DFT results

Calculations on AgIrSr$_{2}$C (P4/mmm, no. 123) with r2SCAN yield a volume of 23 Å³ per atom.

With r2SCAN, we obtain for Ir$_{3}$Ca$_{4}$ (C2/c, no. 15) a mean Bader charge (Ca) of 1.30 e and a mean Bader charge (Ir) of -1.73 e.

With HSE06, we obtain for Na3OsO4 (P2/c) a calculated band gap of 2.8 eV.

With r²SCAN shifted to the HSE06 gap, we obtain for MgSnF$_{6}$ (magnesium hexafluorostannate) (P312, no. 149) a refractive index at 589 nm (across c) of 1.44 and a refractive index at 589 nm (along c) of 1.45.

Calculations on GaRh$_{6}$Fe (C2/m, no. 12) with r2SCAN yield an elastic constant (C11) of 396 GPa, an elastic constant (C12) of 190 GPa, an elastic constant (C13) of 144 GPa, an elastic constant (C22) of 331 GPa, an elastic constant (C23) of 205 GPa and an elastic constant (C33) of 377 GPa.

Calculations on NiSe$_{2}$O$_{5}$ (nickel diselenite) (C2/c, no. 15) with r²SCAN+U shifted to the HSE06 gap yield a refractive index at 589 nm (perpendicular to the ab plane) of 1.88, a refractive index at 589 nm (along b) of 2.09 and a refractive index at 589 nm (along a) of 2.14.

With r2SCAN, we obtain for Sc4ZrNi (P4/mmm) a formation energy of -0.1 eV per atom.

With r2SCAN, we obtain for AuZn6Ga2 (Immm) an electrons per atom (filled shells, Ga 4p) of 3.5 and a band centre from the Fermi level (filled shells, Ga 4p) of -3.10 eV.